Computed values

Task: estimate the DFT (PBEsol) result for the (001) AuTeI surface [P2<sub>1</sub>/c] (7.1 Å thick layer).
Answer: valence band maximum below the vacuum level 5.90 eV